At the HSE06+rVV10 on r2SCAN+rVV10 geometries level, individual V atom on a free-standing 1H-MoTe₂ membrane with a single-atom Mo vacancy (where it lands, in a periodic sheet of 62 atoms) shows a highest filled level relative to the vacuum (on the atom's side) of -4.76 eV and a lowest empty level relative to the vacuum (on the atom's side) of -4.06 eV.